Computed values

Task: estimate the rVV10 result for Mg2CuZnO4 in Pmm2 (remark: without LO-TO splitting).
Answer: highest zone-center phonon frequency 677 cm-1

Q: What does DFT-PBEsol give for barium lanthanum oxide (BaLa2O4) in Cmcm, no. 63 (remark: without LO-TO splitting)?
A: The highest zone-center phonon frequency is 509 cm-1.